Calculated properties

According to DFT-r2SCAN, LaTaP2O12S (Cc) has a distance to the next valence band of 0.18 eV.

At the DFT-r2SCAN level, AuPd2O4 (I41/a) shows an electrons per atom (filled shells, Pd 4d) of 8.3, a band centre from the Fermi level (filled shells, Pd 4d) of -3.04 eV, an electrons per atom (filled shells, Au 5d) of 8.8, a band centre from the Fermi level (filled shells, Au 5d) of -3.94 eV, an electrons per atom (filled shells, O 2p) of 4.9 and a band centre from the Fermi level (filled shells, O 2p) of -3.88 eV.

At the DFT-r2SCAN level, SnY2S (R3m) shows a theoretical band gap of 0.00 eV.

According to DFT-r2SCAN, Zn5Ni4 (I4/mmm) (remark: metallic, and in good metals electrons carry most of the heat) has a bulk over shear modulus of 2.67, a longitudinal sound speed of 5.20 km/s, a transverse sound speed of 2.60 km/s, a mean sound speed of 2.91 km/s, a Debye temperature of 380 K and a minimum lattice thermal conductivity of 1.1 W/(m K).

According to DFT-r2SCAN, Ru5NiTa2B2 (P4/mbm) has a field gradient Vzz (Ta) of 11.8 ×10²¹ V/m², a field gradient's asymmetry (Ta) of 0.48, a quadrupole coupling size (Ta) of 905 MHz, a highest NQR line (Ta) of 189 MHz, a field gradient Vzz (B) of 0.25 ×10²¹ V/m² and a field gradient's asymmetry (B) of 0.81.

According to r2SCAN+U, NiCa2PoO6 (P21/c) has an electron density of states mass of 0.72 m_e, an effective density of conduction states at 300 K of 1.5e+19 per cm³, a distance to the next conduction band of its spin of 0.55 eV, a hole mass of 1.3 m_e, a hole density of states mass of 2.3 m_e and an effective density of valence states at 300 K of 8.9e+19 per cm³.

According to DFT-r2SCAN, PdRbF5 (Imma) has a volume of 17.3 Å³ per atom.

According to DFT-r2SCAN, CoMg2Y (Cmcm) has a mean Bader charge (Y) of 1.32 e, a mean Bader charge (Mg) of 1.02 e and a mean Bader charge (Co) of -3.36 e.